| compound | space group | system | method | remark | result |
|---|---|---|---|---|---|
| Co3 Fe4 Ni1 | Im$\bar{3}$m | -1.5% uniaxial deformation along [001] | EAM (force field) | - | E$_{strain}$ 0.470 meV atom⁻¹; applied uniaxial stress (σ > 0 for tension) -0.887 GPa |
| ordered Cd$_{0.5}$Zn$_{0.5}$Se | P6$_3$mc | (0001) in-plane biaxial strain of +3%, no out-of-plane cell relaxation | Stillinger-Weber (force field) | - | E$_{strain}$ 20.95 meV atom⁻¹; mean biaxial stress (tension positive) 4.229 GPa |
| Hf3ZrMoWN6 | R3 | -1.2% biaxial strain in the (0001) plane | MACE-MPA-0 (machine-learned potential) | - | E$_{strain}$ 4.089 meV atom⁻¹; mean biaxial stress (tension positive) -4.883 GPa |
| ordered BaZr$_{0.5}$Ti$_{0.5}$O$_3$ | Pmm2 | -0.75% uniaxial deformation along [001] | DFT-r2SCAN | - | E$_{strain}$ 0.563 meV atom⁻¹; applied uniaxial stress (σ > 0 for tension) -1.476 GPa |
| In1 P1 | - | ε = -3% along [110], all other strain components zero | DFT-PBE | - | E$_{strain}$ 8.453 meV atom⁻¹; applied uniaxial stress (σ > 0 for tension) -3.471 GPa |
| ordered W$_{0.5}$Mo$_{0.5}$SSe | P3m1 | (0001) in-plane biaxial strain of +1.5% | GFN1-xTB (tight binding) | - | E$_{strain}$ 4.868 meV atom⁻¹; mean biaxial stress (tension positive) 2.787 GPa |
| WAsBr | - | sheet, +1% biaxial strain in its plane | DFT-PBEsol | - | E$_{strain}$ 2.158 meV atom⁻¹; average in-plane stress (tensile positive) 1.175 N/m |
| Gd1 Si4 Y1 | I$\bar{4}$m2 | sheared by +2.25% between the [001] and [100] axes | MACE-MPA-0 (machine-learned potential) | - | E$_{strain}$ 1.227 meV atom⁻¹; τ 0.919 GPa |
| Co4 Fe3 Pt1 | Cmmm | +2.4% uniaxial deformation along [001] | EAM (force field) | doubtful: it relaxed to a cell whose proportions differ from the given one's by over 8% | E$_{strain}$ 4.354 meV atom⁻¹; applied uniaxial stress (σ > 0 for tension) 5.178 GPa |
| ordered Si$_{0.75}$Ge$_{0.25}$O$_2$ | C2 | sheared by +3.38% between the [010] and [001] axes | PET-OMat-S+D3(BJ) (machine-learned potential) | - | E$_{strain}$ 2.965 meV atom⁻¹; τ 1.988 GPa |
| Cu1 Sn6 Ti10 | P$\bar{3}$1m | sheared by +1.5% between the [1$\bar{1}$00] and [11$\bar{2}$0] axes | PET-OMAD-S (machine-learned potential) | - | E$_{strain}$ 0.708 meV atom⁻¹; τ 0.839 GPa |
| ordered Mg$_{0.5}$Zn$_{0.5}$O | R$\bar{3}$m | -1.2% uniaxial deformation along [0001] | PBE+D3 | - | E$_{strain}$ 1.081 meV atom⁻¹; applied uniaxial stress (σ > 0 for tension) -2.963 GPa |
| Si4 Ta5 Ti1 Zr2 | Cmm2 | -2% uniaxial deformation along [010] | PET-MAD-S 1.6 (machine-learned potential) | - | E$_{strain}$ 5.747 meV atom⁻¹; applied uniaxial stress (σ > 0 for tension) -5.421 GPa |
| ordered SnS$_{1.25}$Se$_{0.75}$ | - | 2D sheet, -1% in-plane uniaxial strain perpendicular to the shortest lattice vector | PET-OMAD-S (machine-learned potential) | - | E$_{strain}$ 0.757 meV atom⁻¹; uniaxial membrane stress (negative in compression) -0.615 N/m |
| Mg1 O2 Sn1 | P2$_1$/m | (001) in-plane biaxial strain of -0.5% | PET-OMAD-S (machine-learned potential) | - | E$_{strain}$ 0.132 meV atom⁻¹; mean biaxial stress (tension positive) -0.208 GPa |
| O6 Ru1 Sr2 Zr1 | C2/m | -1.5% uniaxial deformation along [100] | MACE-MPA-0 (machine-learned potential) | - | E$_{strain}$ 1.526 meV atom⁻¹; applied uniaxial stress (σ > 0 for tension) -2.400 GPa |
| Ba1 O6 Pb1 Ti2 | Imm2 | (001) in-plane biaxial strain of -1.5%, no out-of-plane cell relaxation | PET-MAD-S 1.6 (machine-learned potential) | - | E$_{strain}$ 6.453 meV atom⁻¹; mean biaxial stress (tension positive) -5.636 GPa |
| La2 Lu1 O6 Y1 | Pm | -2% uniaxial deformation along [001] | DFT-PBE | - | E$_{strain}$ 1.038 meV atom⁻¹; applied uniaxial stress (σ > 0 for tension) -1.379 GPa |
| cubic SrSnO$_3$ | Pm$\bar{3}$m | -1% uniaxial deformation along [111] | DFT-PBEsol | - | E$_{strain}$ 0.898 meV atom⁻¹; applied uniaxial stress (σ > 0 for tension) -2.156 GPa |
| Co3 Ru1 Si4 | R3 | (0001) in-plane biaxial strain of +2% | DFT-PBE | doubtful | E$_{strain}$ 10.22 meV atom⁻¹ |
| Fe4RhCo3 | P4/mmm | -1.2% biaxial strain in the (001) plane | MACE-MPA-0 (machine-learned potential) | - | E$_{strain}$ 2.738 meV atom⁻¹; mean biaxial stress (tension positive) -2.881 GPa |
| rhombohedral Al$_4$C$_3$ | R$\bar{3}$m | (11$\bar{2}$0) in-plane biaxial strain of +3% | MACE-MPA-0+D3(BJ) (machine-learned potential) | - | E$_{strain}$ 19.54 meV atom⁻¹; mean biaxial stress (tension positive) 8.849 GPa |
| Co1 Ge1 Ir1 Si1 | P2$_1$ | +1% uniaxial deformation along [001] | DFT-r2SCAN | - | E$_{strain}$ 0.300 meV atom⁻¹; applied uniaxial stress (σ > 0 for tension) 0.729 GPa |
| Mo1 W5 | Cmmm | -3% uniaxial deformation along [100] | DFT-PBE | - | E$_{strain}$ 18.64 meV atom⁻¹; applied uniaxial stress (σ > 0 for tension) -12.60 GPa |